## antipolar o-Hf$_{0.5}$Zr$_{0.5}$O$_{2}$ (001) film (Pbca, freestanding, 6 cation layers thick), Miller indices referred to a 10.0 × 5.2 × 5.1 Å cell, alternating Hf and Zr planes, under -1.5% biaxial strain, clean surfaces
r2SCAN+rVV10 results
remark: not checked against measurements; it may have no barrier to the lower form; only metastable
diagonal component of the surface stress tensor along the 5.16 Å cell edge (tension positive): -0.69 N/m
in-plane surface stress normal to the 5.16 Å lattice vector (positive = tensile): 2.29 N/m
magnitude of the shear component of the surface stress along the 5.16 Å axis: 0.01 N/m